Computed values

Q: What does r2SCAN on HSE06 geometries give for the v_O–W_Hf complex in monoclinic HfO2 (charge +1, spin 1/2, on the O site with 4 Hf at a mean 2.20 Å, about C1 symmetry, nucleus: Hf with 6 O at 2.00 to 2.23 Å, 3.48 Å from the atom with the most spin)?
A: The integrated spin magnetization in the atom's Voronoi volume is -0.008 electrons.